Simulation summary

When an O atom (bonded to 1 In, 1 Ga and 2 Zn; 2.85 Å from the defect) (the lower in coupling of 2 such) at an O vacancy (charge 0; the missing O was bonded to 1 Ga and 2 Zn; nearest metals Ga at 1.5 Å, Zn at 1.7 Å, Zn at 1.7 Å, Zn at 3.4 Å and Zn at 3.4 Å) in amorphous indium gallium zinc oxide with an atomic ratio of In:Ga:Zn = 1:1:4 is calculated with HSE06 on r²SCAN geometries (remark: such values missed their lab check; a learned potential made the glass), the quadrupole coupling C_Q of ¹⁷O is 1.75 MHz. When an O atom (bonded to 1 In, 1 Ga and 2 Zn at 1.91 to 2.14 Å) in amorphous indium gallium zinc oxide with an atomic ratio of In:Ga:Zn = 2:2:1 (defect-free quenched configuration #1) is calculated with r²SCAN with semicore states (remark: such values missed their lab check; a learned potential made the glass), the quadrupole coupling C_Q of ¹⁷O is 1.96 MHz. We ran r²SCAN on an O atom (bonded to 2 In and 1 Ga; to 4 In without the defect; 3.06 Å from the defect) at interstitial H (charge +1; as a hydroxyl; nearest metals In at 2.5 Å, In at 2.8 Å, In at 2.9 Å, In at 3.1 Å and In at 3.1 Å) in amorphous indium gallium zinc oxide with an atomic ratio of In:Ga:Zn = 3:1:1 (remark: such values missed their lab check; a learned potential made the glass) and found that its quadrupole coupling C_Q of ¹⁷O is -3.77 MHz and its field-gradient asymmetry η is 0.84. When an O atom (bonded to 2 In and 2 Zn; 3.41 Å from the defect) at an O vacancy holding one H (charge +1; as H on metal; the missing O was bonded to 1 In and 3 Zn; nearest metals Zn at 1.9 Å, In at 1.9 Å, Zn at 2.1 Å, Zn at 2.6 Å and Zn at 3.3 Å) in amorphous In-Zn oxide (In:Zn = 1:1) is calculated with HSE06 on r²SCAN geometries (remark: such values missed their lab check; a learned potential made the glass), the quadrupole coupling C_Q of ¹⁷O is 1.57 MHz. When an O atom (bonded to 1 Ga and 3 Zn at 1.87 to 2.00 Å) in amorphous indium gallium zinc oxide with an atomic ratio of In:Ga:Zn = 1:3:6 (defect-free quenched configuration #3) is calculated with LAK on r²SCAN geometries (remark: such values missed their lab check; a learned potential made the glass), the quadrupole coupling C_Q of ¹⁷O is 1.26 MHz. When an O atom (bonded to 2 In and 2 Ga; 3.49 Å from the defect) at interstitial H (charge +1; as a hydroxyl; nearest metals In at 2.7 Å, In at 2.7 Å, In at 2.8 Å, In at 3.2 Å and Ga at 3.4 Å) in amorphous indium gallium zinc oxide with an atomic ratio of In:Ga:Zn = 2:1:1 is calculated with HSE06 on r²SCAN geometries (remark: such values missed their lab check; a learned potential made the glass), the quadrupole coupling C_Q of ¹⁷O is 3.40 MHz. When an O atom (bonded to 2 In and 2 Ga; 3.13 Å from the defect) at an O vacancy (charge +2; the missing O was bonded to 2 In and 1 Ga; nearest metals Ga at 2.5 Å, In at 2.5 Å, In at 2.6 Å, Ga at 2.7 Å and In at 3.4 Å) in indium gallium oxide (amorphous, 1 In per 1 Ga) is calculated with r²SCAN (remark: such values missed their lab check; a learned potential made the glass), the quadrupole coupling C_Q of ¹⁷O is -2.04 MHz and the field-gradient asymmetry η is 0.48. When an O atom (bonded to 2 In and 1 Ga; 1.43 Å from the defect) at interstitial H (charge +1; as a hydroxyl; nearest metals Ga at 2.3 Å, In at 2.7 Å, In at 2.8 Å, Ga at 2.8 Å and In at 3.0 Å) in amorphous InGaZnO$_{4}$ (a-InGaZnO$_{4}$) is calculated with LAK on r²SCAN geometries (remark: such values missed their lab check; a learned potential made the glass), the quadrupole coupling C_Q of ¹⁷O is 3.13 MHz. When an O atom (bonded to 1 In, 1 Ga and 2 Zn; 2.69 Å from the defect) at interstitial H (charge +1; as a hydroxyl; nearest metals Zn at 2.4 Å, In at 2.5 Å, Ga at 2.5 Å, Ga at 2.5 Å and Zn at 2.6 Å) in amorphous In-Ga-Zn oxide (In:Ga:Zn = 2:1:2) is calculated with LAK on r²SCAN geometries (remark: such values missed their lab check; a learned potential made the glass), the quadrupole coupling C_Q of ¹⁷O is -1.71 MHz. When an O atom (bonded to 1 In and 2 Ga; 3.52 Å from the defect) at interstitial H (charge +1; as a hydroxyl; nearest metals Zn at 2.5 Å, Zn at 2.5 Å, Zn at 2.5 Å, Ga at 3.2 Å and Ga at 3.2 Å) in amorphous In-Ga-Zn oxide (In:Ga:Zn = 1:2:1) is calculated with HSE06 on r²SCAN geometries (remark: such values missed their lab check; a learned potential made the glass), the quadrupole coupling C_Q of ¹⁷O is 5.99 MHz. We ran LAK on r²SCAN geometries on an O atom (bonded to 2 Ga and 1 Zn; 2.49 Å from the defect) at an O vacancy (charge 0; the missing O was bonded to 3 In and 1 Ga; nearest metals In at 1.4 Å, Ga at 2.1 Å, In at 2.3 Å, In at 2.6 Å and Zn at 3.3 Å) in amorphous indium gallium zinc oxide with an atomic ratio of In:Ga:Zn = 3:2:1 (remark: such values missed their lab check; a learned potential made the glass; it may ionize in a larger cell) and found that its quadrupole coupling C_Q of ¹⁷O is -3.90 MHz. We ran LAK on r²SCAN geometries on an O atom (bonded to 2 In, 1 Ga and 1 Zn; to 2 In and 1 Zn without the defect; 2.56 Å from the defect) at an O vacancy holding one H (charge -1; as H on metal; the missing O was bonded to 2 In and 1 Ga; nearest metals Ga at 1.7 Å, In at 2.1 Å, Zn at 2.7 Å, In at 3.4 Å and Zn at 3.5 Å) in amorphous In-Ga-Zn oxide (In:Ga:Zn = 4:2:3) (remark: such values missed their lab check; a learned potential made the glass; it may ionize in a larger cell; metals trap two of the electrons, and in HSE06 such forms are almost never as stable as charge +1; includes a lasting rearrangement of the glass) and found that its quadrupole coupling C_Q of ¹⁷O is -2.81 MHz.